Computed values

* Mg3ZnS4 (space group P-43m): DFT-r2SCAN (remark: signs depend on the cell's orientation) piezoelectric stress constant (e14) 0.27 C/m²
* AgCdInS3 (space group Cm, No. 8): HSE06 + SOC undoped Seebeck coefficient α at 900 K (scattering rate ∝ DOS) -677 μV/K
* MgO4V2 (space group C2/c, No. 15): r2SCAN+U and HSE06 ε(0) 13.2
* Mg3HgO4 (space group Pmn21): DFT-r2SCAN ε(0) 8.4
* HgSSn (space group P21/m, No. 11), hole-type charge carriers: HSE06 + SOC Seebeck coefficient S at T = 900 K and doping concentration 1e+18 cm⁻³ 33 μV/K, Seebeck coefficient S at T = 900 K and doping concentration 1e+19 cm⁻³ 36 μV/K, Seebeck coefficient S at T = 900 K and doping concentration 1e+20 cm⁻³ 63 μV/K, Seebeck coefficient S at T = 900 K and doping concentration 1e+21 cm⁻³ 41 μV/K
* CMg4N4 (space group Pnma, No. 62): DFT-r2SCAN (remark: has imaginary modes) largest imaginary phonon frequency -86 cm-1, largest phonon frequency in the Brillouin zone 2159 cm-1, zone-center wavenumber νLO of the highest longitudinal mode 2159 cm-1
* BaGeN2 (space group Cmce, No. 64), hole-type charge carriers: r2SCAN + SOC Seebeck coefficient S at T = 600 K and doping concentration 1e+18 cm⁻³ 700 μV/K, Seebeck coefficient S at T = 600 K and doping concentration 1e+19 cm⁻³ 503 μV/K, Seebeck coefficient S at T = 600 K and doping concentration 1e+20 cm⁻³ 309 μV/K, Seebeck coefficient S at T = 600 K and doping concentration 1e+21 cm⁻³ 154 μV/K
* Si2Te (space group Cmcm), at 300 K: r2SCAN+rVV10 κL,a 25 W m⁻¹ K⁻¹, lattice thermal conductivity κl in the b direction 1.3 W m⁻¹ K⁻¹, lattice thermal conductivity κl in the c direction 16 W m⁻¹ K⁻¹
* BeTe2Zn (space group Pna21, No. 33): r2SCAN and r2SCAN+rVV10 ωLO,max 474 cm-1
* C40 NbSi2 (space group P6422, No. 181): DFT-r2SCAN Tc assuming an effective Coulomb repulsion μ* of 0.10 0.67 K, Tc assuming an effective Coulomb repulsion μ* of 0.16 0.00 K
* BNaO8Si3 (space group P-1, No. 2), hole-type charge carriers: HSE06 + SOC (remark: The holes are so heavy that they may hop rather than move in bands, which the calculation assumes) Seebeck coefficient S at T = 900 K and doping concentration 1e+18 cm⁻³ 843 μV/K, Seebeck coefficient S at T = 900 K and doping concentration 1e+19 cm⁻³ 645 μV/K, Seebeck coefficient S at T = 900 K and doping concentration 1e+20 cm⁻³ 447 μV/K, Seebeck coefficient S at T = 900 K and doping concentration 1e+21 cm⁻³ 251 μV/K
* NiP2Zr2 (space group P63/mmc, No. 194), conduction electrons: r2SCAN + SOC (remark: The undoped crystal's own electrons and holes change the coefficient by 10 μV/K or more up to 10²¹ per cm³ at 300 K, up to 10²¹ at 600 K and up to 10²¹ at 900 K, and the second set's often at heavier doping and lower temperature too. Those values hang on the overlap, and on giving electrons and holes the same relaxation time. r2SCAN can close a real gap. HSE06 gives these bands no gap) Seebeck coefficient S at T = 300 K and doping concentration 1e+18 cm⁻³ -12 μV/K, Seebeck coefficient S at T = 300 K and doping concentration 1e+19 cm⁻³ -12 μV/K, Seebeck coefficient S at T = 300 K and doping concentration 1e+20 cm⁻³ -14 μV/K, Seebeck coefficient S at T = 300 K and doping concentration 1e+21 cm⁻³ -20 μV/K
* BaSe2F10 (space group C2/c), holes: r2SCAN + SOC maximum power factor divided by relaxation time at 300 K 18 ×10¹⁰ W/(m K² s), maximum power factor divided by relaxation time at 600 K 20 ×10¹⁰ W/(m K² s), maximum power factor divided by relaxation time at 900 K 18 ×10¹⁰ W/(m K² s)
* AsF7Sr (space group P-1, No. 2), conduction electrons: r2SCAN + SOC Seebeck coefficient S at T = 300 K and doping concentration 1e+18 cm⁻³ -493 μV/K, Seebeck coefficient S at T = 300 K and doping concentration 1e+19 cm⁻³ -297 μV/K, Seebeck coefficient S at T = 300 K and doping concentration 1e+20 cm⁻³ -124 μV/K, Seebeck coefficient S at T = 300 K and doping concentration 1e+21 cm⁻³ -33 μV/K
* NaInSe2 (space group R-3m): HSE06 + SOC ni at 900 K 2.7e+15 cm^-3
* Ba3Sr3As4P2 (space group P-62m): r2SCAN+rVV10 (remark: without LO-TO splitting) highest optical phonon frequency at Γ 363 cm-1
* AsCrSe4 (space group C2/m, No. 12): r2SCAN+rVV10 largest phonon frequency in the Brillouin zone 283 cm-1, average phonon frequency 152 cm-1, θD (from mean phonon frequency) 292 K, widest gap in the phonon density of states 0 cm-1, zero-point energy (ZPE) 28.3 meV/atom, specific heat at constant volume at 298 K 0.321 kJ/(kg K)
* η2-CuAl (space group C2/m), at 300 K: DFT-r2SCAN 50% thermal conductivity accumulation frequency 61 cm-1, 90% thermal conductivity accumulation frequency 142 cm-1
* BaCu2GeS3Se (space group P1, No. 1): DFT-r2SCAN (remark: signs depend on the cell's orientation) SHG coefficient d31 5.81 pm/V, SHG coefficient d33 2.18 pm/V, SHG coefficient d14 -1.98 pm/V, SHG coefficient d22 0.94 pm/V
* AlO5ScSr2 (space group Cmc21, No. 36): DFT-r2SCAN spontaneous polarization 49.8 μC cm⁻², ferroelectric switching barrier (upper bound) 175 meV/atom, potential-well depth of the polar phase (upper limit) 175 meV/atom, upper bound on the ideal switching field 98.6 MV/cm, energy of the nonpolar reference structure relative to the polar phase 175 meV/atom
* AlInO3 (space group R-3, No. 148), conduction electrons: HSE06 + SOC Seebeck coefficient S at T = 900 K and doping concentration 1e+18 cm⁻³ -487 μV/K, Seebeck coefficient S at T = 900 K and doping concentration 1e+19 cm⁻³ -291 μV/K, Seebeck coefficient S at T = 900 K and doping concentration 1e+20 cm⁻³ -120 μV/K
* TlBS2 (space group R-3m), holes: r2SCAN + SOC maximum power factor divided by relaxation time at 300 K 18 ×10¹⁰ W/(m K² s), maximum power factor divided by relaxation time at 600 K 23 ×10¹⁰ W/(m K² s), maximum power factor divided by relaxation time at 900 K 26 ×10¹⁰ W/(m K² s)
* IrK3LiO4 (space group C2/c, No. 15): DFT-r2SCAN average on-site force constant of K 44 N/m, average on-site force constant of Li 102 N/m, average on-site force constant of Ir 525 N/m, average on-site force constant of O 181 N/m
* KLaP2S6 (space group P21/c, No. 14): DFT-r2SCAN effective LO phonon energy ħω_LO 26 meV